Computed values

With PBEsol, we obtain for TiO2 in the rutile structure with Si occupying 1 of the Ti sites in 8 formula units ((110) film at -2% biaxial strain, space group C2/m, the ideal rutile cell's axes a ≤ b, single domain at 0 K and fixed strain) (remark: the same calculation in r2SCAN+rVV10 missed its lab check; for one orientation of the dopants; undoped rutile TiO2 comes out much too soft) a mean static permittivity of 54.7, a static permittivity normal to the film of 64.2, a static permittivity along a of 52.5, a static permittivity along b of 52.5 and a static permittivity along c of 59.0.
With r2SCAN+rVV10, we obtain for t-phase ZrO2 (P42/nmc) with 3.12% Sr (cation-site basis) and 1.56% compensating O vacancies (O-site basis) (clamped to the polar phase's (001) plane at -2% biaxial strain, in its own lowest orientation, one quasi-random Zr31SrO63 cell) (remark: this method missed its lab check) a mean static permittivity (at fixed strain) of 47.7, a static permittivity normal to the film (at fixed strain, with its fourfold axis along the film's normal) of 21.5, a lowest principal static permittivity (at fixed strain) of 21.4, a middle principal static permittivity (at fixed strain) of 53.7 and a highest principal static permittivity (at fixed strain) of 68.0.
Calculations on Sc/Nb co-substituted HfO2 (monoclinic, P21/c) with cation fractions of 12.5% and 12.5%, respectively (stress-free, one quasi-random Hf24Sc4Nb4O64 cell) with r2SCAN+rVV10 yield a mean static permittivity (at fixed strain) of 19.0, a lowest principal static permittivity (at fixed strain) of 15.3, a middle principal static permittivity (at fixed strain) of 20.0 and a highest principal static permittivity (at fixed strain) of 21.8.
With LDA, we obtain for ZrO2:Ca (Pca2₁, 3.12% cation-site substitution, 1.56% of O sites vacant for charge balance) ((001) film at +2% biaxial strain, one quasi-random Zr31CaO63 cell) (remark: not checked against measurements) a mean static permittivity (at fixed strain) of 26.7, a static permittivity normal to the film (at fixed strain) of 27.9, a mean optical permittivity of 5.42, a static permittivity along the long axis a (at fixed strain) of 22.6, a static permittivity along b (at fixed strain) of 29.4 and a static permittivity along the polar axis c (at fixed strain) of 27.9.